Sc₃RuAg₂ (P4/mmm) / r2SCAN+rVV10 / mean density of states in a window of roughly ±0.4 eV centred on EF 0.635 states/eV per atom
Cu₂NiO₃(010) surface (Pmmn), 9.3 Å thick / DFT (LDA) (remark: not the ground state; doubtful) / work function Φ 5.1 eV
Ga₈N₇P (Cm), neutral Ga-site vacancy (V(Ga)) (site 2 of 6), 32-atom supercell, referenced to the pure elements / DFT-PBEsol (remark: doubtful) / formation energy E_f 3.7 eV
ordered Ga₀.₇₅Al₀.₂₅N (Cm) / DFT-PBEsol / E_f -0.8 eV per atom